Computed values

compound  case  theory  remark  NQCC C_Q for Ga-71 [MHz]
a-InGaZnO<sub>4</sub> (cooling rate 270 K/ps)  Ga atom (bonded to 4 O; to 5 O without the defect; 3.21 Å from the defect) at interstitial H (charge -1; as a hydroxyl; nearest metals Ga at 2.6 Å, Zn at 2.6 Å, Ga at 2.7 Å, Zn at 2.7 Å and In at 3.0 Å)  LAK on r²SCAN geometries  such values missed their lab check; a learned potential made the glass; it may ionize in a larger cell; metals trap two of the electrons, and in HSE06 such forms are almost never as stable as charge +1; includes a lasting rearrangement of the glass  23.9